Relaxed structures from a DFT study of Au on Ge's site in Ge4SeS3 (P-1)

They can include metastable forms and reference structures, such as a clean host or a free molecule. Learned potentials proposed many of the starting structures, and made any amorphous part.

A periodic cell (AuGe31S24Se8, atomic moments summing to 0.7 μB), relaxed in r2SCAN+rVV10 with forces of up to 0.13 eV/Å left:
64
Lattice="2.3529 -11.3034 -0.0003 -11.5463 -0.0593 -0.0006 -3.515 2.8268 -10.6645" pbc="T T T"
Au -1.189 -8.661 -9.573
Ge -6.812 -7.454 -9.399
Ge -10.468 -4.591 -9.418
Ge -13.69 -2.059 -9.354
Ge -8.087 -1.763 -9.425
Ge -5.858 0.982 -9.376
Ge -4.496 -4.687 -9.332
Ge -11.369 1.006 -9.252
S -3.526 -7.909 -9.211
S -9.166 -7.888 -9.069
S -6.906 -5.044 -9.08
S -12.802 -4.814 -9.125
S -4.544 -2.278 -9.071
S -10.424 -2.166 -9.064
S -8.23 0.626 -9.017
S -13.737 0.611 -8.945
Se -0.602 -7.75 -7.174
S -9.819 -5.02 -7.063
S -3.972 -5.074 -6.995
S -5.201 0.598 -7.016
Se -6.288 -7.806 -6.917
Se -7.512 -2.165 -6.946
S -10.938 0.631 -6.894
Ge -3.74 -7.485 -6.82
Ge -1.585 -4.646 -6.785
Se -1.758 -2.059 -6.835
Ge -9.682 -7.404 -6.748
Ge -7.447 -4.692 -6.738
Ge -10.782 -1.79 -6.674
Ge -4.991 -1.795 -6.719
Ge -8.568 0.99 -6.627
Ge -2.85 1.076 -6.565
Ge -4.166 -9.496 -3.981
Ge -9.942 -9.449 -3.96
Ge -7.687 -6.737 -3.971
Ge -1.961 -6.686 -3.951
Ge -5.308 -3.864 -3.972
Ge -8.806 -1.152 -4.043
Ge -11.085 -3.841 -3.948
Ge -3.13 -1.074 -3.942
S -1.797 -9.096 -3.686
Se -10.977 -6.36 -3.737
Se -5.175 -6.384 -3.736
S -8.702 -3.536 -3.664
S -2.936 -3.475 -3.66
Se -12.168 -0.68 -3.679
Se -6.329 -0.722 -3.732
S -7.559 -9.133 -3.647
S -9.223 -0.696 -1.666
S -4.666 -9.159 -1.6
S 1.138 -9.092 -1.604
S -8.082 -6.33 -1.591
S -2.318 -6.282 -1.581
S -5.78 -3.51 -1.592
S -3.474 -0.647 -1.577
S -0.026 -3.401 -1.534
Ge -7.042 -9.568 -1.283
Ge -1.237 -9.509 -1.301
Ge -8.174 -3.906 -1.285
Ge -2.455 -3.856 -1.29
Ge -11.517 -1.105 -1.306
Ge -10.457 -6.749 -1.243
Ge -4.703 -6.738 -1.231
Ge -5.851 -1.087 -1.227

A periodic cell (AuGe31S24Se8, atomic moments summing to 0.8 μB), relaxed in r2SCAN+rVV10:
64
Lattice="2.3529 -11.3034 -0.0003 -11.5463 -0.0593 -0.0006 -3.515 2.8268 -10.6645" pbc="T T T"
Au -1.382 -7.149 -10.135
Ge -6.751 -7.475 -9.388
Ge -10.384 -4.569 -9.404
Ge -13.723 -1.898 -9.366
Ge -7.999 -1.805 -9.385
Ge -5.766 1.096 -9.404
Ge -4.485 -4.635 -9.331
Ge -11.397 0.954 -9.333
S -9.14 -7.916 -9.127
S -3.7 -7.88 -9.129
S -6.871 -5.049 -9.06
S -12.726 -4.761 -9.129
S -10.366 -2.177 -9.059
S -4.576 -2.216 -9.063
S -13.796 0.55 -9.136
S -8.112 0.593 -9.063
Se -0.662 -7.694 -7.644
S -9.789 -5.047 -7.073
S -5.161 0.651 -7.076
S -3.968 -5.04 -6.995
S -10.914 0.605 -6.95
Se -6.36 -7.823 -6.874
Ge -9.818 -7.447 -6.882
Se -7.497 -2.182 -6.903
Se -1.75 -2.056 -6.856
Ge -2.82 1.198 -6.888
Ge -3.793 -7.457 -6.765
Ge -1.582 -4.64 -6.759
Ge -7.408 -4.726 -6.719
Ge -10.777 -1.797 -6.672
Ge -4.972 -1.747 -6.719
Ge -8.536 0.967 -6.685
Ge -8.871 -1.134 -3.975
Ge -9.859 -9.566 -3.943
Ge -4.231 -9.488 -3.919
Ge -7.724 -6.818 -3.906
Ge -2.002 -6.667 -3.908
Ge -11.121 -3.863 -3.931
Ge -5.333 -3.857 -3.95
Ge -3.077 -1.043 -3.95
S -1.853 -9.072 -3.66
Se -11.015 -6.402 -3.727
Se -5.213 -6.392 -3.698
Se -6.364 -0.72 -3.743
S -8.736 -3.534 -3.65
S -2.961 -3.448 -3.639
Se -12.124 -0.743 -3.573
S -7.553 -9.194 -3.446
S 1.064 -9.082 -1.57
S -8.127 -6.324 -1.565
S -5.812 -3.506 -1.591
S -9.176 -0.781 -1.565
S -3.533 -0.617 -1.593
S -4.645 -9.175 -1.52
S -2.354 -6.276 -1.541
S -0.043 -3.49 -1.538
Ge -1.362 -9.516 -1.295
Ge -8.201 -3.901 -1.288
Ge -2.444 -3.845 -1.267
Ge -4.73 -6.746 -1.184
Ge 1.04 -6.617 -1.222
Ge -5.892 -1.087 -1.248
Ge -7.003 -9.727 -1.069
Ge -11.521 -1.13 -1.065

A periodic cell (AuGe31S24Se8, charge -3), relaxed in r2SCAN+rVV10 with forces of up to 0.11 eV/Å left:
64
Lattice="2.3529 -11.3034 -0.0003 -11.5463 -0.0593 -0.0006 -3.515 2.8268 -10.6645" pbc="T T T"
Au -12.754 -7.29 -10.243
Ge -6.844 -7.489 -9.402
Ge -4.444 -4.682 -9.357
Ge -10.361 -4.574 -9.368
Ge -13.723 -1.833 -9.378
Ge -8.037 -1.786 -9.441
Ge -11.5 1.042 -9.399
Ge -5.727 1.073 -9.394
S -3.562 -7.89 -9.148
S -9.243 -7.848 -9.084
S -6.861 -5.061 -9.071
S -12.697 -4.874 -9.118
S -4.558 -2.248 -9.08
S -13.861 0.621 -9.062
S -8.115 0.607 -9.069
S -10.397 -2.158 -9.04
Se -0.608 -7.743 -6.962
S -3.926 -5.086 -7.019
S -9.765 -5.012 -7.013
Se -7.49 -2.176 -6.952
S -10.954 0.648 -7.004
S -5.167 0.617 -7.03
Se -6.356 -7.826 -6.896
Se -1.746 -2.084 -6.867
Ge -3.775 -7.517 -6.832
Ge -1.539 -4.665 -6.797
Ge -9.699 -7.431 -6.661
Ge -7.395 -4.702 -6.712
Ge -4.983 -1.772 -6.721
Ge -10.799 -1.731 -6.661
Ge -8.583 0.968 -6.696
Ge -2.801 1.096 -6.651
Ge -1.797 -6.867 -4.294
Ge -9.939 -9.514 -4.013
Ge -4.131 -9.522 -4.013
Ge -11.149 -3.826 -3.951
Ge -7.701 -6.841 -3.879
Se -10.896 -6.375 -3.897
Ge -5.274 -3.914 -3.912
Ge -3.047 -1.088 -3.878
S -1.706 -9.251 -3.842
Ge -8.942 -1.032 -3.848
Se -6.394 -0.76 -3.778
Se -5.173 -6.437 -3.7
S -8.75 -3.446 -3.688
S -2.911 -3.514 -3.617
Se -12.139 -0.685 -3.515
S -7.64 -9.171 -3.405
S 0.917 -8.943 -1.786
S -4.328 -9.251 -1.686
S -2.214 -6.414 -1.737
S -8.175 -6.259 -1.576
S 0.062 -3.732 -1.619
S -5.824 -3.515 -1.586
S -3.566 -0.625 -1.567
Ge -1.43 -9.418 -1.442
Ge 0.9 -6.527 -1.381
S -9.198 -0.738 -1.449
Ge -4.532 -6.924 -1.263
Ge -2.272 -4.038 -1.295
Ge -8.243 -3.864 -1.34
Ge -5.913 -1.064 -1.28
Ge -7.123 -9.709 -0.846
Ge -11.535 -0.959 -0.847

A periodic cell (AuGe71S54Se18, charge -3), relaxed in r2SCAN+rVV10:
144
Lattice="6.8548 8.5378 -10.6638 6.9353 8.5062 10.6651 10.3842 -8.4173 -10.6642" pbc="T T T"
Se 17.81 0.834 -17.679
Ge 14.621 1.097 -17.514
Ge 16.521 1.818 -14.716
Ge 14.259 -0.991 -14.639
Ge 13.09 4.736 -14.635
Ge 18.921 4.784 -14.639
Se 13.228 2.208 -14.416
S 16.637 -0.585 -14.345
S 15.454 5.11 -14.339
S 21.283 5.121 -14.297
S 11.431 -3.384 -12.256
S 13.765 -0.613 -12.29
S 10.265 2.27 -12.276
S 16.098 2.25 -12.303
S 12.575 5.065 -12.287
S 18.375 5.085 -12.287
Ge 11.359 -0.985 -12.002
Ge 10.17 4.686 -12.012
Ge 15.995 4.662 -12.001
Ge 12.508 7.503 -11.967
Ge 13.736 1.807 -11.949
Ge 18.296 7.517 -11.942
Au 10.463 -7.234 -10.113
Ge 8.142 3.968 -9.483
Ge 13.917 3.984 -9.458
Ge 12.739 -4.467 -9.377
Ge 9.385 -1.73 -9.411
Ge 15.111 -1.67 -9.41
Ge 11.653 1.13 -9.386
Ge 17.448 1.133 -9.361
Ge 19.7 4.005 -9.421
Ge 10.475 6.788 -9.434
Ge 16.242 6.799 -9.393
Ge 21.951 6.911 -9.391
S 21.756 9.251 -9.16
S 10.41 -4.758 -9.124
S 12.745 -2.036 -9.092
S 9.284 0.724 -9.094
S 15.064 0.747 -9.081
S 17.33 3.544 -9.108
S 11.555 3.552 -9.113
S 8.09 6.376 -9.088
S 13.855 6.388 -9.089
S 19.572 6.402 -9.072
S 10.386 9.221 -9.129
S 16.152 9.205 -9.121
S 10.983 6.376 -7.054
S 7.617 -5.01 -7.041
S 6.431 0.655 -7.041
S 12.181 0.739 -7.024
Se 8.64 3.578 -6.995
Se 14.417 3.586 -6.97
S 5.2 6.36 -7.021
S 16.743 6.368 -7.036
Se 13.228 9.239 -6.987
Se 9.813 -2.048 -6.914
Se 18.976 9.266 -6.919
Ge 10.001 -4.623 -6.801
Ge 6.588 -1.751 -6.765
Ge 11.132 3.979 -6.752
Ge 15.757 9.598 -6.768
Ge 12.318 -1.66 -6.719
Ge 8.804 1.049 -6.744
Ge 14.552 1.072 -6.706
Ge 5.379 3.968 -6.722
Ge 16.919 3.966 -6.731
Ge 13.346 6.729 -6.731
Ge 19.104 6.745 -6.706
Ge 7.552 6.811 -6.67
Ge 9.863 9.618 -6.72
Ge 16.639 1.839 -4.051
Ge 8.436 -1.02 -3.964
Ge 10.779 1.892 -4.02
Ge 7.329 4.603 -4.014
Ge 13.058 4.645 -4.03
Ge 9.66 7.53 -4.01
Ge 15.407 7.593 -4.02
Ge 11.895 10.269 -4.001
Ge 17.643 10.358 -3.961
Ge 14.345 -1.001 -3.911
Ge 5.13 1.867 -3.936
Ge 18.826 4.553 -3.909
Se 14.419 10.617 -3.862
Ge 14.215 13.185 -3.926
Se 5.178 -0.679 -3.773
Se 10.944 -0.637 -3.76
S 7.55 2.196 -3.788
S 13.161 2.24 -3.768
Se 9.83 5.013 -3.794
Se 15.569 5.07 -3.846
Se 8.635 10.663 -3.752
Se 4.028 4.904 -3.716
S 12.028 7.867 -3.715
S 17.777 7.958 -3.693
S 16.594 13.619 -3.684
S 18.9 2.23 -3.437
S 15.905 2.383 -1.769
S 10.351 2.207 -1.67
S 14.93 7.868 -1.664
S 8.018 -0.587 -1.613
S 13.78 -0.557 -1.591
S 4.946 2.123 -1.61
S 6.966 5.036 -1.629
S 12.685 5.036 -1.646
S 9.168 7.847 -1.637
S 11.477 10.62 -1.613
S 13.839 13.212 -1.609
S 2.41 -0.742 -1.437
Ge 7.867 1.852 -1.397
Ge 13.608 1.906 -1.403
Ge 15.944 4.747 -1.353
Ge 12.58 7.454 -1.353
Ge 14.804 10.365 -1.354
Ge 10.315 4.583 -1.302
Ge 6.791 7.43 -1.335
Ge 9.118 10.253 -1.278
Ge 11.51 13.046 -1.287
Ge 4.624 4.443 -1.244
Ge 2.14 1.583 -0.801
Ge 13.904 16.065 -0.692
Ge 5.894 1.101 1.187
Ge 10.505 6.769 1.243
Ge 11.714 1.078 1.252
Ge 8.232 3.917 1.281
Ge 14.055 3.899 1.288
Ge 12.827 9.597 1.284
S 13.94 6.335 1.549
S 5.849 3.522 1.598
S 11.654 3.509 1.57
S 8.134 6.336 1.596
S 10.439 9.187 1.609
S 12.707 12.015 1.572
S 8.778 3.478 3.618
S 2.944 3.493 3.651
Se 11.004 6.374 3.712
S 7.577 9.146 3.669
Se 9.805 12.036 3.737
Se 5.212 6.363 3.754
Ge 11.145 3.841 3.92
Ge 5.307 3.824 3.966
Ge 7.721 6.743 3.977
Ge 9.95 9.515 3.979
Ge 9.549 7.512 6.83
Se 6.395 7.82 7.187

A periodic cell (AuGe31S24Se8, charge +1), relaxed in HSE06:
64
Lattice="2.3529 -11.3034 -0.0003 -11.5463 -0.0593 -0.0006 -3.515 2.8268 -10.6645" pbc="T T T"
Ge -6.863 -7.423 -9.457
Au -1.741 -6.847 -9.545
Ge -10.179 -4.618 -9.355
Ge -4.527 -4.602 -9.377
Ge -7.949 -1.834 -9.366
Ge -2.236 -1.75 -9.407
Ge -5.692 0.924 -9.361
Ge -11.462 1 -9.401
S -13.863 0.625 -9.15
S -3.709 -8.061 -9.088
S -9.232 -7.88 -9.136
S -6.895 -5.014 -9.061
S -12.529 -4.713 -9.107
S -10.3 -2.236 -9.057
S -4.601 -2.203 -9.063
S -8.057 0.554 -9.056
Se -0.743 -7.633 -7.344
S -3.941 -5.048 -7.059
Se -6.427 -7.827 -6.956
S -9.704 -5.06 -6.998
S -10.93 0.608 -7.047
S -5.135 0.591 -7.011
Ge -9.785 -7.436 -6.869
Se -7.471 -2.19 -6.883
Se -1.765 -2.012 -6.915
Ge -2.834 1.164 -6.877
Ge -3.901 -7.458 -6.701
Ge -7.323 -4.724 -6.683
Ge -1.59 -4.558 -6.71
Ge -10.78 -1.77 -6.708
Ge -4.951 -1.81 -6.686
Ge -8.579 0.959 -6.707
Ge -11.055 -3.935 -3.954
Ge -5.313 -3.872 -3.977
Ge -8.825 -1.162 -3.981
Ge -3.062 -1.078 -3.977
Ge -4.108 -9.527 -3.93
Ge -7.698 -6.809 -3.948
Ge -1.92 -6.738 -3.908
Ge -9.843 -9.589 -3.766
Se -5.188 -6.41 -3.752
Se -10.951 -6.469 -3.686
S -8.689 -3.562 -3.667
S -2.939 -3.48 -3.686
Se -12.084 -0.778 -3.698
Se -6.318 -0.753 -3.747
S -7.513 -9.206 -3.578
S -1.746 -9.125 -3.592
S -4.592 -9.197 -1.569
S -8.067 -6.345 -1.603
S -2.325 -6.3 -1.582
S -5.768 -3.549 -1.618
S -0.009 -3.532 -1.595
S -9.187 -0.761 -1.604
S -3.473 -0.676 -1.621
S 1.153 -9.136 -1.325
Ge -4.69 -6.763 -1.256
Ge -8.154 -3.929 -1.324
Ge -2.419 -3.878 -1.331
Ge -5.835 -1.144 -1.272
Ge -6.947 -9.661 -1.233
Ge -1.303 -9.597 -1.237
Ge -10.424 -6.704 -1.191
Ge -11.553 -1.206 -1.213

A periodic cell (AuGe31S24Se8, charge -1), relaxed in HSE06:
64
Lattice="2.3529 -11.3034 -0.0003 -11.5463 -0.0593 -0.0006 -3.515 2.8268 -10.6645" pbc="T T T"
Ge -6.931 -7.462 -9.381
Au -1.9 -6.743 -9.375
Ge -4.533 -4.608 -9.368
Ge -7.994 -1.818 -9.368
Ge -2.262 -1.686 -9.401
Ge -11.534 1.051 -9.352
Ge -10.214 -4.627 -9.325
Ge -5.702 0.941 -9.331
S -3.781 -8.053 -9.142
S -6.925 -5.035 -9.054
S -12.56 -4.689 -9.111
S -10.334 -2.214 -9.065
S -4.632 -2.184 -9.063
S -8.089 0.556 -9.051
S -9.294 -7.866 -9.012
S -13.893 0.664 -9.034
S -9.753 -5.035 -6.973
S -3.973 -5.047 -7.05
S -10.943 0.602 -7.008
S -5.173 0.617 -6.978
Se -6.414 -7.827 -6.888
Se -7.501 -2.188 -6.886
Se -1.778 -2.06 -6.908
Se -0.614 -7.766 -6.832
Ge -3.88 -7.483 -6.798
Ge -1.586 -4.595 -6.77
Ge -7.383 -4.717 -6.692
Ge -10.8 -1.781 -6.714
Ge -4.989 -1.773 -6.699
Ge -8.586 0.955 -6.697
Ge -9.706 -7.454 -6.632
Ge -2.802 1.073 -6.636
Ge -1.83 -6.819 -4.089
Ge -9.884 -9.56 -4.049
Ge -4.138 -9.535 -3.969
Ge -7.647 -6.796 -3.991
Ge -11.073 -3.899 -3.957
Ge -5.286 -3.891 -3.976
Ge -8.857 -1.141 -3.957
Ge -3.072 -1.125 -3.994
S -7.517 -9.192 -3.662
S -1.765 -9.201 -3.667
Se -10.896 -6.423 -3.732
Se -5.14 -6.41 -3.747
S -2.926 -3.521 -3.666
Se -12.113 -0.777 -3.738
Se -6.352 -0.754 -3.735
S -8.71 -3.532 -3.641
S 1.161 -9.15 -1.707
S -4.627 -9.197 -1.611
S -8.047 -6.359 -1.619
S -2.272 -6.346 -1.646
S -5.771 -3.546 -1.615
S -0.018 -3.499 -1.593
S -9.251 -0.706 -1.604
S -3.463 -0.692 -1.633
Ge -7.018 -9.586 -1.302
Ge -1.206 -9.574 -1.328
Ge -10.414 -6.802 -1.263
Ge -4.622 -6.775 -1.26
Ge -8.152 -3.954 -1.298
Ge -2.401 -3.953 -1.313
Ge -5.823 -1.133 -1.254
Ge -11.634 -1.146 -1.243

A periodic cell (AuGe31S24Se8, charge -2, net moment 1 μB), relaxed in HSE06:
64
Lattice="2.3529 -11.3034 -0.0003 -11.5463 -0.0593 -0.0006 -3.515 2.8268 -10.6645" pbc="T T T"
Au -12.84 -7.261 -10.311
Ge -6.836 -7.492 -9.376
Ge -10.368 -4.605 -9.374
Ge -13.748 -1.826 -9.375
Ge -8.026 -1.798 -9.401
Ge -5.722 1.076 -9.371
Ge -4.473 -4.661 -9.344
Ge -11.482 1.008 -9.341
S -3.554 -7.901 -9.145
S -12.687 -4.894 -9.142
S -10.383 -2.194 -9.055
S -4.581 -2.236 -9.057
S -8.1 0.597 -9.064
S -9.212 -7.891 -9.05
S -6.869 -5.06 -9.049
S -13.847 0.598 -9.037
Se -0.606 -7.759 -6.957
S -3.917 -5.089 -7.035
S -9.779 -5.033 -7.039
S -10.933 0.615 -6.981
S -5.176 0.63 -7.031
Se -6.332 -7.837 -6.888
Se -7.502 -2.183 -6.918
Se -1.745 -2.117 -6.886
Ge -3.758 -7.508 -6.824
Ge -1.531 -4.692 -6.815
Ge -9.708 -7.443 -6.673
Ge -7.418 -4.717 -6.713
Ge -10.794 -1.776 -6.692
Ge -4.989 -1.755 -6.716
Ge -8.558 0.956 -6.707
Ge -2.813 1.093 -6.656
Ge -1.878 -6.792 -4.131
Ge -9.92 -9.53 -4.007
Ge -4.213 -9.503 -3.928
Ge -7.701 -6.838 -3.88
Ge -5.289 -3.891 -3.913
Ge -11.136 -3.837 -3.926
Ge -8.89 -1.11 -3.918
Ge -3.058 -1.089 -3.906
S -1.816 -9.184 -3.762
Se -10.937 -6.376 -3.833
Se -5.18 -6.422 -3.695
S -8.74 -3.505 -3.66
Se -6.377 -0.741 -3.744
S -2.927 -3.495 -3.608
Se -12.133 -0.698 -3.513
S -7.632 -9.19 -3.385
S 0.897 -8.958 -1.765
S -2.257 -6.366 -1.678
S -4.487 -9.215 -1.579
S -8.164 -6.29 -1.575
S 0.019 -3.617 -1.577
S -5.818 -3.519 -1.585
S -3.551 -0.611 -1.59
S -9.171 -0.778 -1.524
Ge -1.433 -9.456 -1.39
Ge 0.947 -6.555 -1.338
Ge -2.325 -3.976 -1.283
Ge -8.22 -3.892 -1.311
Ge -5.888 -1.091 -1.258
Ge -4.59 -6.851 -1.235
Ge -7.112 -9.759 -0.969
Ge -11.505 -1.016 -0.971

A periodic cell (AuGe31S24Se8, charge -3), relaxed in HSE06:
64
Lattice="2.3529 -11.3034 -0.0003 -11.5463 -0.0593 -0.0006 -3.515 2.8268 -10.6645" pbc="T T T"
Au -12.725 -7.362 -10.03
Ge -6.851 -7.463 -9.429
Ge -4.478 -4.665 -9.359
Ge -8.073 -1.773 -9.417
Ge -2.212 -1.792 -9.4
Ge -11.521 1.029 -9.42
Ge -5.785 1.097 -9.372
Ge -10.413 -4.551 -9.329
S -3.617 -7.874 -9.135
S -9.253 -7.846 -9.096
S -6.883 -5.047 -9.067
S -12.736 -4.844 -9.086
S -4.585 -2.244 -9.067
S -13.883 0.599 -9.076
S -10.425 -2.152 -9.014
S -8.148 0.614 -9.041
Se -0.64 -7.74 -6.956
S -3.964 -5.069 -7.03
S -9.795 -5.004 -7.003
S -5.192 0.634 -7.032
S -11 0.673 -7.024
Se -6.396 -7.807 -6.922
Se -7.518 -2.169 -6.941
Se -1.781 -2.074 -6.881
Ge -3.83 -7.493 -6.817
Ge -1.583 -4.645 -6.775
Ge -7.425 -4.698 -6.714
Ge -5.012 -1.752 -6.718
Ge -8.64 0.991 -6.678
Ge -2.828 1.098 -6.664
Ge -9.747 -7.416 -6.64
Ge -10.848 -1.698 -6.64
Ge -1.795 -6.865 -4.216
Ge -9.887 -9.544 -4.052
Ge -4.101 -9.512 -3.971
Ge -7.684 -6.879 -3.927
Se -10.885 -6.397 -3.892
Ge -5.274 -3.911 -3.913
Ge -11.152 -3.847 -3.927
Ge -3.015 -1.092 -3.9
S -1.682 -9.25 -3.826
Ge -8.951 -1.028 -3.804
Se -6.397 -0.751 -3.766
Se -5.163 -6.438 -3.724
S -8.767 -3.441 -3.664
S -2.916 -3.512 -3.623
S -7.616 -9.184 -3.465
Se -12.106 -0.712 -3.546
S 0.99 -9 -1.801
S -4.31 -9.249 -1.661
S -2.215 -6.412 -1.735
S -8.156 -6.281 -1.612
S 0.049 -3.756 -1.618
S -5.836 -3.51 -1.598
S -3.539 -0.628 -1.586
Ge -1.352 -9.442 -1.44
Ge 0.962 -6.611 -1.384
S -9.177 -0.784 -1.397
Ge -4.522 -6.936 -1.289
Ge -2.27 -4.044 -1.316
Ge -8.241 -3.898 -1.341
Ge -5.881 -1.069 -1.296
Ge -11.48 -1.007 -0.751
Ge -7.068 -9.814 -0.641

A periodic cell (AuGe31S24Se8, net moment 1 μB), relaxed in HSE06:
64
Lattice="2.3529 -11.3034 -0.0003 -11.5463 -0.0593 -0.0006 -3.515 2.8268 -10.6645" pbc="T T T"
Ge -6.891 -7.436 -9.425
Ge -4.525 -4.619 -9.379
Ge -7.988 -1.815 -9.372
Ge -2.259 -1.73 -9.419
Ge -11.506 1.023 -9.383
Au -1.768 -6.836 -9.337
Ge -10.198 -4.619 -9.337
Ge -5.711 0.926 -9.344
S -3.731 -8.066 -9.097
S -9.258 -7.873 -9.08
S -6.904 -5.018 -9.061
S -12.539 -4.711 -9.092
S -10.325 -2.222 -9.057
S -4.621 -2.211 -9.066
S -13.885 0.637 -9.092
S -8.088 0.562 -9.05
Se -0.637 -7.742 -7.066
S -3.951 -5.055 -7.06
S -9.716 -5.053 -6.984
S -10.951 0.611 -7.032
S -5.146 0.592 -6.994
Se -6.439 -7.83 -6.927
Se -7.49 -2.196 -6.896
Se -1.778 -2.037 -6.922
Ge -9.708 -7.449 -6.755
Ge -2.809 1.074 -6.757
Ge -3.912 -7.478 -6.739
Ge -7.343 -4.723 -6.684
Ge -1.584 -4.57 -6.728
Ge -10.8 -1.769 -6.708
Ge -4.975 -1.803 -6.694
Ge -8.598 0.955 -6.696
Ge -4.147 -9.521 -3.957
Ge -7.68 -6.805 -3.967
Ge -1.919 -6.748 -3.955
Ge -11.075 -3.903 -3.964
Ge -5.308 -3.873 -3.98
Ge -8.849 -1.152 -3.963
Ge -3.072 -1.1 -3.986
Ge -9.894 -9.551 -3.936
Se -10.949 -6.432 -3.729
Se -5.17 -6.4 -3.746
S -8.709 -3.549 -3.653
S -2.94 -3.5 -3.677
Se -12.109 -0.766 -3.731
Se -6.343 -0.743 -3.736
S -7.531 -9.199 -3.628
S -1.78 -9.143 -3.648
S -4.62 -9.201 -1.591
S 1.149 -9.149 -1.559
S -8.063 -6.351 -1.614
S -2.299 -6.318 -1.596
S -5.775 -3.553 -1.616
S -0.023 -3.516 -1.597
S -9.232 -0.723 -1.605
S -3.474 -0.677 -1.632
Ge -7.002 -9.609 -1.277
Ge -1.247 -9.572 -1.304
Ge -10.429 -6.774 -1.254
Ge -4.666 -6.778 -1.254
Ge -8.161 -3.94 -1.311
Ge -2.415 -3.899 -1.318
Ge -5.832 -1.141 -1.265
Ge -11.609 -1.17 -1.247

A periodic cell (AuGe31S24Se8, charge +1), relaxed in DD-RSH-CAM:
64
Lattice="2.3529 -11.3034 -0.0003 -11.5463 -0.0593 -0.0006 -3.515 2.8268 -10.6645" pbc="T T T"
Au -1.725 -6.86 -9.554
Ge -6.865 -7.423 -9.469
Ge -10.191 -4.624 -9.355
Ge -4.526 -4.604 -9.382
Ge -7.948 -1.835 -9.373
Ge -2.235 -1.753 -9.411
Ge -5.692 0.936 -9.361
Ge -11.463 0.998 -9.409
S -3.721 -8.057 -9.077
S -9.234 -7.882 -9.13
S -6.897 -5.011 -9.065
S -12.537 -4.7 -9.102
S -10.299 -2.238 -9.06
S -4.602 -2.201 -9.065
S -13.864 0.625 -9.15
S -8.056 0.553 -9.057
Se -0.722 -7.649 -7.319
S -3.94 -5.047 -7.057
Se -6.428 -7.823 -6.959
S -9.705 -5.06 -6.99
S -10.928 0.607 -7.05
S -5.135 0.593 -7.007
Ge -9.776 -7.438 -6.853
Se -7.472 -2.189 -6.88
Se -1.77 -2.005 -6.909
Ge -2.829 1.152 -6.864
Ge -3.896 -7.458 -6.691
Ge -7.323 -4.728 -6.68
Ge -1.589 -4.559 -6.706
Ge -10.778 -1.771 -6.704
Ge -4.947 -1.809 -6.681
Ge -8.577 0.959 -6.703
Ge -7.701 -6.808 -3.954
Ge -11.058 -3.932 -3.96
Ge -5.317 -3.87 -3.981
Ge -8.829 -1.161 -3.986
Ge -3.065 -1.075 -3.984
Ge -4.112 -9.525 -3.936
Ge -1.923 -6.734 -3.914
Ge -9.844 -9.585 -3.8
Se -5.187 -6.413 -3.752
Se -10.951 -6.468 -3.689
S -8.69 -3.561 -3.668
S -2.942 -3.479 -3.687
Se -12.084 -0.779 -3.702
Se -6.318 -0.754 -3.747
S -7.513 -9.204 -3.584
S -1.751 -9.121 -3.595
S -4.592 -9.199 -1.567
S -8.066 -6.345 -1.603
S -2.325 -6.298 -1.579
S -5.768 -3.551 -1.613
S -0.009 -3.534 -1.591
S -9.185 -0.761 -1.601
S -3.471 -0.675 -1.622
S 1.156 -9.138 -1.369
Ge -8.156 -3.929 -1.318
Ge -2.421 -3.874 -1.324
Ge -5.833 -1.145 -1.262
Ge -6.95 -9.658 -1.229
Ge -1.294 -9.593 -1.235
Ge -4.691 -6.763 -1.244
Ge -10.423 -6.712 -1.187
Ge -11.553 -1.207 -1.205

A periodic cell (AuGe31S24Se8, charge -1), relaxed in DD-RSH-CAM:
64
Lattice="2.3529 -11.3034 -0.0003 -11.5463 -0.0593 -0.0006 -3.515 2.8268 -10.6645" pbc="T T T"
Ge -6.933 -7.462 -9.389
Au -1.873 -6.765 -9.394
Ge -4.533 -4.608 -9.375
Ge -7.995 -1.819 -9.376
Ge -2.264 -1.688 -9.411
Ge -11.534 1.05 -9.358
Ge -10.217 -4.627 -9.331
Ge -5.702 0.944 -9.337
S -3.789 -8.055 -9.141
S -6.926 -5.033 -9.06
S -12.562 -4.681 -9.111
S -10.335 -2.213 -9.069
S -4.636 -2.185 -9.065
S -8.091 0.555 -9.056
S -9.298 -7.866 -9.011
S -13.895 0.666 -9.038
S -3.968 -5.052 -7.053
S -9.752 -5.035 -6.973
S -10.942 0.603 -7.007
S -5.174 0.616 -6.977
Se -6.418 -7.823 -6.886
Se -7.503 -2.186 -6.885
Se -1.783 -2.057 -6.908
Se -0.621 -7.762 -6.824
Ge -3.879 -7.487 -6.794
Ge -1.584 -4.596 -6.768
Ge -7.38 -4.718 -6.689
Ge -10.799 -1.782 -6.71
Ge -4.987 -1.775 -6.695
Ge -8.584 0.954 -6.695
Ge -9.706 -7.452 -6.625
Ge -2.803 1.071 -6.633
Ge -9.884 -9.558 -4.054
Ge -1.833 -6.817 -4.094
Ge -4.142 -9.534 -3.973
Ge -7.648 -6.794 -3.996
Ge -11.074 -3.897 -3.961
Ge -5.287 -3.89 -3.978
Ge -8.858 -1.141 -3.963
Ge -3.074 -1.125 -3.999
S -7.515 -9.192 -3.663
S -1.768 -9.201 -3.669
Se -10.894 -6.424 -3.731
Se -5.136 -6.413 -3.746
S -2.926 -3.521 -3.666
Se -12.11 -0.779 -3.738
Se -6.349 -0.757 -3.735
S -8.711 -3.532 -3.641
S 1.158 -9.148 -1.706
S -4.627 -9.199 -1.607
S -8.043 -6.358 -1.617
S -2.27 -6.345 -1.64
S -5.769 -3.547 -1.609
S -0.017 -3.499 -1.587
S -9.246 -0.707 -1.603
S -3.46 -0.691 -1.631
Ge -7.019 -9.586 -1.297
Ge -1.21 -9.571 -1.324
Ge -10.413 -6.797 -1.255
Ge -8.152 -3.952 -1.291
Ge -2.402 -3.95 -1.305
Ge -4.622 -6.775 -1.249
Ge -11.632 -1.147 -1.234
Ge -5.821 -1.133 -1.245
